Calculated properties

Compound	Symmetry	System	Functional	Remark	Result
tetragonal Pd2PtAg	P4/mmm	-	SCAN	doubtful	density of electronic states g(E) within roughly 0.2 eV on either side of the Fermi level 0.963 states/eV per atom; average v_F 3.491 10⁵ m/s
CrMn2Ni	P4/mmm	-	GGA-PBEsol	doubtful	density of electronic states g(E) within roughly 0.2 eV on either side of the Fermi level 0.902 states/eV per atom; average v_F 2.076 10⁵ m/s; near-E_F spin polarization -50.37 %; Hill shear modulus 79.18 GPa; aggregate Young's modulus Y (VRH) 206.6 GPa; C11 227.6 GPa
tetragonal AlNb2W	P4/mmm	-	optB88-vdW	-	density of electronic states g(E) within roughly 0.2 eV on either side of the Fermi level 0.782 states/eV per atom; average v_F 2.994 10⁵ m/s
tetragonal ZnFeY2C	P4/mmm	+2.4% uniaxial strain along [110]	HSE12s	-	density of electronic states g(E) within roughly 0.2 eV on either side of the Fermi level 0.396 states/eV per atom; E_strain 3.488 meV atom⁻¹; axial stress under uniaxial loading (tensile positive) 2.640 GPa
orthorhombic Cu2SiTe3	Imm2	-	LDA	-	density of electronic states g(E) within roughly 0.2 eV on either side of the Fermi level 0.140 states/eV per atom
tetragonal CoDySi3	I4mm	on the lattice of DyIrSi3	r²SCAN	-	density of electronic states g(E) within roughly 0.2 eV on either side of the Fermi level 0.972 states/eV per atom; near-E_F spin polarization -69.39 %; largest atomic spin magnetic moment 4.657 Bohr magnetons
trigonal In3CuCo	P3m1	+3% biaxial strain in the (11-20) plane	r²SCAN	-	density of electronic states g(E) within roughly 0.2 eV on either side of the Fermi level 0.367 states/eV per atom; direction-averaged ω_p 4.184 eV; direction-averaged ρλ 17.68 10⁻¹⁶ Ω m²; E_strain 16.47 meV atom⁻¹; average of the two in-plane principal stresses (tension taken as positive) 4.564 GPa
monoclinic Al4AgMg	C2/m	-	TASK	-	density of electronic states g(E) within roughly 0.2 eV on either side of the Fermi level 0.322 states/eV per atom